* polar orthorhombic (Pca21) HfO2 with Sm on 12.5% of the cation sites and compensating vacancies on 3.12% of the O sites, stress-free, one quasi-random Hf28Sm4O62 cell, uniform polarization reversal with the polar and spacer layers swapping roles: r2SCAN+rVV10 mean travel of the anions relative to the cations 0.474 Å, effective charge of an anion over its travel -1.96 e
* polar Pca2₁ phase of HfO<sub>2</sub> with 12.5 cat.% Y and compensating vacancies on 3.12% of O sites, σ = 0, one Hf<sub>28</sub>Y<sub>4</sub>O<sub>62</sub> SQS supercell, coherent polarization reversal with polar/spacer layer exchange: r2SCAN+rVV10 mean travel of the anions relative to the cations 0.479 Å, effective charge of an anion over its travel -1.96 e
* Pca2₁ Hf<sub>0.5</sub>Zr<sub>0.5</sub>O<sub>2</sub> with 6.25% Ce on the cation sites, uniform cation-plane-crossing switching path through Pbcm (oxygen crosses), (111) film, ε<sub>biax</sub> = +3%, one quasirandom Hf<sub>15</sub>Zr<sub>15</sub>Ce<sub>2</sub>O<sub>64</sub> cell: r2SCAN+rVV10 mean travel of the anions relative to the cations 0.817 Å, effective charge of an anion over its travel -2.05 e
* Pca2₁ HfO<sub>2</sub> with 6.25% Ce on the cation sites, (111) layer under equibiaxial strain of 0%, one Hf<sub>30</sub>Ce<sub>2</sub>O<sub>64</sub> special quasi-random cell, domain-wall-free polarization reversal through the tetragonal phase: r2SCAN+rVV10 mean travel of the anions relative to the cations 0.560 Å, effective charge of an anion over its travel -1.94 e
* Ce-doped polar orthorhombic (Pca2_1) ZrO<sub>2</sub> with Ce on 6.25% of cation sites, the dopants filling adjacent cation planes normal to the polar phase's c axis in turn, homogeneous switching via polar/spacer layer exchange, stress-free Zr<sub>30</sub>Ce<sub>2</sub>O<sub>64</sub> cell: r2SCAN+rVV10 mean travel of the anions relative to the cations 0.556 Å, effective charge of an anion over its travel -1.96 e
* polar orthorhombic (Pca21) ZrO2 with Nb on 12.5% of the cation sites and N on 6.25% of the anion sites, stress-free, one quasi-random Zr28Nb4O60N4 cell, uniform polarization reversal through the tetragonal structure: r2SCAN+rVV10 (remark: the tetragonal structure is distorted) mean travel of the anions relative to the cations 0.575 Å, effective charge of an anion over its travel -1.98 e
* wurtzite-structure GaN containing 12.5 at.% zinc and 4.17 at.% molybdenum relative to total cations, zero external stress, single Ga<sub>40</sub>Zn<sub>6</sub>Mo<sub>2</sub>N<sub>48</sub> SQS cell, concerted ferroelectric switching via layered hexagonal geometry: r2SCAN+rVV10 mean travel of the anions relative to the cations 1.269 Å, effective charge of an anion over its travel -2.99 e
* polar orthorhombic (Pca21) ZrO<sub>2</sub>, (111) orientation, -3% biaxial strain, uniform P reversal, polar ↔ spacer layer exchange: r2SCAN+rVV10 mean travel of the anions relative to the cations 0.620 Å, effective charge of an anion over its travel -1.98 e
* polar Pca2₁ phase of ZrO<sub>2</sub> with 3.12 cat.% Ca and compensating vacancies on 1.56% of O sites, uniform switching with polar-spacer interchange, (001) film, ε<sub>biax</sub> = +1%, one quasirandom Zr<sub>31</sub>CaO<sub>63</sub> cell: r2SCAN+rVV10 mean travel of the anions relative to the cations 0.519 Å, effective charge of an anion over its travel -1.93 e
* Pca2₁ HfO<sub>2</sub> with 6.25% Ti on the cation sites, (111) layer under equibiaxial strain of -1%, one Hf<sub>30</sub>Ti<sub>2</sub>O<sub>64</sub> special quasi-random cell, domain-wall-free polarization reversal through the tetragonal phase: r2SCAN+rVV10 (remark: the tetragonal structure is distorted) mean travel of the anions relative to the cations 0.585 Å, effective charge of an anion over its travel -1.96 e
* wurtzite-structure GaN containing 8.33 at.% zinc and 8.33 at.% hafnium relative to total cations, zero external stress, single Ga<sub>40</sub>Zn<sub>4</sub>Hf<sub>4</sub>N<sub>48</sub> SQS cell, concerted ferroelectric switching via layered hexagonal geometry: r2SCAN+rVV10 mean travel of the anions relative to the cations 1.244 Å, effective charge of an anion over its travel -2.98 e
* wurtzite-structure GaN containing 16.7 at.% zinc and 16.7 at.% silicon relative to total cations, zero external stress, single Ga<sub>32</sub>Zn<sub>8</sub>Si<sub>8</sub>N<sub>48</sub> SQS cell, concerted ferroelectric switching via layered hexagonal geometry: r2SCAN+rVV10 mean travel of the anions relative to the cations 1.269 Å, effective charge of an anion over its travel -2.97 e